hybrid DFT (HSE06) predicts that Be3 Ge4 Mg1 P8 [C2, monoclinic] has an onset of strong absorption (10 per μm) of 3.235 eV, a reflectance at 589 nm of 27.03 %, a refractive index at 589 nm of 3.166, an extinction coefficient at 589 nm of 0.003, a refractive index at 193 nm of 2.321 and an extinction coefficient at 193 nm of 2.876.
RS-DDH gives Al4 Ga6 N12 Sc1 Y1 [C2, monoclinic] an onset of strong absorption (10 per μm) of 4.777 eV, a reflectance at 589 nm of 14.91 %, a refractive index at 589 nm of 2.258, an extinction coefficient at 589 nm of 0.000, a refractive index at 193 nm of 3.064 and an extinction coefficient at 193 nm of 0.792.